compound  symmetry  case  functional  remark  result
rhombohedral ordered Sn0.25Si0.75  R3m  constrained to the GeSi3 lattice  GGA-PBEsol  -  mean nearest-neighbour (NN) spacing 2.317 Å; average Sn-site bond length (4 nearest neighbors) 2.450 Å
tetragonal Co8 Mo1 Nb2 Ta1  P-4m2  -  TPSS  -  density of states within about 0.4 eV of the Fermi energy 1.539 states/eV per atom; spin polarisation of the electronic states near the Fermi level -12.46 %; largest atomic spin magnetic moment 0.476 μ_B
vacancy-ordered double perovskite Cs2TeCl6  Fm-3m  uniaxial strain ε = -0.8% along [110]  HSE  -  computed minimum direct band gap 3.730 eV
defect chalcopyrite ZnGa2Se4  -  under biaxial strain of +2% in the (001) plane  GGA-PBE  -  electron band mass 0.14 mₑ
orthorhombic Fe1 Mn1 Ni1 Pd1  Pmmm  uniaxial strain ε = +1% along [010]  GGA-PBE  -  density of states within about 0.2 eV of the Fermi energy 1.046 states/eV per atom; mean Fermi speed 3.063 10⁵ m/s; spin polarisation of the electronic states near the Fermi level -58.21 %; largest atomic spin magnetic moment 3.517 μ_B; energy difference ΔE with respect to the unstrained lattice 0.283 meV per atom; tension-positive uniaxial stress 0.839 GPa
SnPtS4  C2/m  -  PET-MAD-S 1.6+D3(BJ) (machine-learned potential)  -  ΔH_f -0.57 eV/atom
monoclinic Mg1 O7 Si2 Sn1  C2  sheared by +3.38% between the [001] and [010] axes  rigid-ion Morse (force field)  -  energy difference ΔE with respect to the unstrained lattice 3.707 meV per atom; shear stress component 3.153 GPa
trigonal Cu1 Ga1 S2  P3m1  (10-10) biaxial strain, ε_∥ = +2%, ε_⊥ = 0  GGA-PBE  -  mean nearest-neighbour (NN) spacing 2.308 Å; shortest S nearest-neighbour distance 2.253 Å; maximum first-shell bond length around sulfur 2.455 Å
AuAgBr2  R3m  -  PET-MAD-S 1.6 (machine-learned potential)  -  ΔH_f -0.23 eV/atom
trigonal ordered Mg0.25Cd0.75O  P3m1  -  GGA-PBE  -  cell volume per atom 15.7 Å³/atom
tetragonal As1 H1 Li4  I4_1/a  -2.25% strain along [001], no Poisson relaxation  AM05  -  hole effective mass m_h* harmonically averaged over directions 1.023 mₑ; energy difference ΔE with respect to the unstrained lattice 2.146 meV per atom; tension-positive uniaxial stress -1.632 GPa
rhombohedral Al1 Co1 O3  R-3  -  GGA-PBE  doubtful  hole effective mass m_h* harmonically averaged over directions 4.062 mₑ
Ta4CN  P-3  -  GGA-PBE  doubtful: it includes the strain energy of another functional's geometry  ΔH_f -0.85 eV/atom
monoclinic O5 Ta2  Cm  sheared by +3% between the [100] and [010] axes  r²SCAN  -  mean nearest-neighbour (NN) spacing 1.935 Å; shortest O nearest-neighbour distance 1.862 Å
ScTeCl  -  sheet  PW91  -  electron affinity 4.97 eV
Nb1 Se2  -  nanosheet, uniaxial ε = +3% along the shortest lattice translation  rev-vdW-DF2  -  density of states within about 0.2 eV of the Fermi energy 0.695 states/eV per atom